Si (001) (2×1 phase, H-capped elsewhere), band of the twist of SiH2 bonded to C and Cl (one mode per cell) at the reacting site after the step SiH2Cl2(g) → SiH2Cl* + Cl* (at the two atoms of one dimer (bare Si and bare C)), lateral cell size 2.4 nm² by rev-vdW-DF2 (remark: the product may have lower forms) => harmonic frequency ω 734 1/cm
NH₂-functionalized (101) face of α-cristobalite SiO₂ (4.9 groups/nm²), band of the Si-N stretch of NH bonded to Hf and Si (mixed with the motion of the slab's own bonds; one mode per cell) at the reacting site after the step N-H* + HfCl4 → N-HfCl3* + HCl, lateral cell size 1.6 nm² by GGA-PBEsol (remark: such values missed their lab check in r2SCAN+rVV10; one of several forms of this termination; the product may have lower forms) => harmonic frequency ω 917 1/cm
H-covered In0.5Ga0.5P(001)-2×2, band of the P-P stretch of PH2 bonded to P (mixed with the motion of the slab's own bonds; one mode per cell) at the reacting site after the step PH3(g) + H* → PH2* + H2(g) (at a surface P atom; with one H on each dimer), lateral cell size 1.3 nm² by r2SCAN+rVV10 (remark: the product may have lower forms) => harmonic frequency ω 468 1/cm, vibrational wavenumber in the harmonic approximation with hydrogen exchanged for deuterium 467 1/cm
amorphous Si3N4 with 4.3 NH2 and 4.3 NH per nm², band of the N-H stretch of NH bonded to two Si (2 modes per cell), 1.2 nm² cell by rev-vdW-DF2 (remark: such values missed their lab check in r2SCAN+rVV10; one small patch, and a learned potential made the glass) => intensity-weighted average harmonic wavenumber 3443 1/cm
4H-SiC (P63mc), C on Si's site next to Ge on Si's site, 4H polytype, charge 0, Cs symmetry, local vibrational mode: the highest of 4, mostly of atoms other than the defect's C, in a phonon gap by HSE06 at r2SCAN's lattice (remark: its lab check passed, but had no case like this) => harmonic frequency ω 731 1/cm
hydroxylated (-111) surface of monoclinic HfO₂ with 2.3 terminal OH/nm² and 2.3 bridging OH/nm², band of the bend of OH bonded to two Hf (the 2nd highest in wavenumber of 4 such; one mode per cell) at the reacting site before the step (O)2HfCl2* + H2O → (O)2HfCl(OH)* + HCl (earlier: HfCl4 binds at O-H and loses Cl as HCl, then the grafted group loses Cl as HCl to another O-H), lateral cell size 1.3 nm² by rev-vdW-DF2 (remark: such values missed their lab check in r2SCAN+rVV10) => harmonic frequency ω 982 1/cm
hydroxylated α-Al2O3(0001), with 15.3 bridging OH per nm², band of the bend of CH bonded to two C (mixed with the C-C stretch of CH bonded to two C; bend of OH bonded to two Al and Hf; the 2nd highest in wavenumber of 7 such; one mode per cell) at the reacting site after the step O-H* + Hf(MeCp)2Me(OMe) → O-Hf(MeCp)2(OMe)* + CH4, 1.4 nm² cell by rev-vdW-DF2 (remark: such values missed their lab check in r2SCAN+rVV10; the product may have lower forms) => harmonic frequency ω 1114 1/cm
gaseous BF3⁻, doublet, anion of: boron trifluoride by ωB97X-D3(BJ) (remark: the ion is at best metastable) => harmonic vibrational frequency of mode 1 of 6 (ascending order) 408 1/cm, harmonic vibrational frequency of mode 2 of 6 (ascending order) 412 1/cm, harmonic vibrational frequency of mode 3 of 6 (ascending order) 566 1/cm, harmonic vibrational frequency of mode 4 of 6 (ascending order) 727 1/cm, harmonic vibrational frequency of mode 5 of 6 (ascending order) 1091 1/cm, harmonic vibrational frequency of mode 6 of 6 (ascending order) 1092 1/cm
InGaZnO4 (P2/m), N on O's site, Ga and Zn ordered in rows, charge -1, Cs symmetry, local vibrational mode: the highest of 2 by r²SCAN (remark: its lab check passed, but had no case like this) => harmonic frequency ω 762 1/cm, ν̃_harm (¹⁴N → ¹⁵N at the defect's N) 742 1/cm
hydroxylated rutile SnO2(110), with 4.7 terminal OH and 4.7 bridging OH per nm², band of the O-H stretch of weakly hydrogen-bonded OH bonded to Sn (6 modes per cell), lateral cell size 1.3 nm² by r2SCAN+rVV10 (remark: such values missed their lab check in r2SCAN+rVV10) => intensity-weighted average harmonic wavenumber 3699 1/cm, vibrational wavenumber in the harmonic approximation with hydrogen exchanged for deuterium 2693 1/cm